At the optB88-vdW//rev-vdW-DF2 level, an atomic F overlayer on the Al-terminated γ-TiAl(110) surface (lateral cell area: 1.37 nm²) (remark: not checked against measurements; the surface itself rearranges; lies above a mixture of thinner and denser layers in rev-vdW-DF2) shows an average formation energy per adsorbed species at 6.6 per square nanometre, relative to F₂ in the gas phase of -4.49 eV, an average formation energy per adsorbed species at 8.8 per square nanometre, relative to F₂ in the gas phase of -4.47 eV, an average formation energy per adsorbed species at 13.1 per square nanometre, relative to F₂ in the gas phase of -4.52 eV, an average formation energy per adsorbed species at 15.3 per square nanometre, relative to F₂ in the gas phase of -4.52 eV and an average formation energy per adsorbed species at 17.5 per square nanometre, relative to F₂ in the gas phase of -4.53 eV.

At the r2SCAN+rVV10 level, monoclinic (P21/c) ZrO2 with Sn on 12.5% of the cation sites (stress-free, one quasi-random Zr28Sn4O64 cell) shows a monoclinic angle β of 98.8 degrees and a volume per cation of 35.03 Å3.